Relaxed structures from a DFT study of the aqueous cleavage of the Si-O bond of Si(OH)F2-OSiH3 (a cluster model of SiO2) by HF; no further explicit waters

They can include metastable forms and fragments. Learned potentials proposed many of the starting structures.

The reactants' complex (3 F, 5 H, 2 O and 2 Si atoms, singlet), relaxed in B3LYP-D4 in a continuum of water:
12
pbc="F F F"
O 0.639 1.093 -1.379
Si -0.827 0.555 -0.933
F -1.545 -0.153 -2.166
F -1.77 1.786 -0.568
O -0.68 -0.443 0.278
Si -0.435 -1.263 1.696
F 2.909 0.472 -0.351
H 0.752 1.728 -2.107
H -0.689 -2.696 1.437
H -1.378 -0.736 2.706
H 0.965 -1.046 2.121
H 2.06 0.703 -0.735

The products' complex (3 F, 5 H, 2 O and 2 Si atoms, singlet), relaxed in B3LYP-D4 in a continuum of water:
12
pbc="F F F"
O -1.455 0.127 1.033
Si -0.859 -1.132 1.785
F -0.662 -2.406 0.855
F 0.557 -0.873 2.459
O -0.248 1.162 -1.036
Si 1.253 0.676 -1.601
F -1.847 -1.56 2.95
H -1.019 0.552 0.233
H 2.219 1.797 -1.529
H 1.637 -0.417 -0.682
H 1.148 0.188 -2.995
H -0.725 1.886 -1.472

An intermediate (3 F, 5 H, 2 O and 2 Si atoms, singlet), relaxed in B3LYP-D4 in a continuum of water:
12
pbc="F F F"
O -0.461 1.528 0.894
Si -0.786 -0.578 1.042
F -0.059 -0.306 2.447
F -2.3 -0.075 0.866
O 0.115 -0.776 -0.264
Si 1.053 -0.439 -1.578
F -1.166 -2.136 1.356
H 0.453 1.843 0.994
H 1.497 0.973 -1.525
H 0.249 -0.675 -2.798
H 2.223 -1.344 -1.549
H -0.818 1.985 0.114
